First-principles data

According to r²SCAN+rVV10, a free-standing (10-10) film of 6 cation layers cut from wurtzite (P63mc) ZnO (2×1 cell, bare, doped with 1 Ca for Zn per 34 Å² cell, dopants in the middle layers) (remark: not checked against measurements) has an ECN_av(Ca) of 4.0, a mean distance from Ca to its bonded neighbours of 2.199 angstrom, a mean QTAIM charge of Ca of 1.54 e and a mean change of the bond vectors well away from the dopants of 0.03 angstrom.